First-principles data

At the r²SCAN level, Rb2Th(BO3)2 (No. 166) shows a density-of-states mass of conduction electrons of 0.50 m_e, an electron effective density of states (Nc) at 300 K of 8.8e+18 cm⁻³, an energy distance from the lowest conduction band to the next of 0.27 eV, an effective mass (holes) of 2.9 m_e, a density of states effective mass of holes of 4.0 m_e and an effective density of states at the valence band edge at 300 K of 2e+20 cm⁻³.
According to r²SCAN, rock-salt BaO (Fm-3m) has a density-of-states mass of conduction electrons of 1.2 m_e, an electron effective density of states (Nc) at 300 K of 3.2e+19 cm⁻³, an energy distance from the lowest conduction band to the next of 4.11 eV, an effective mass (holes) of 1.0 m_e, a density of states effective mass of holes of 3.8 m_e and an effective density of states at the valence band edge at 300 K of 1.9e+20 cm⁻³.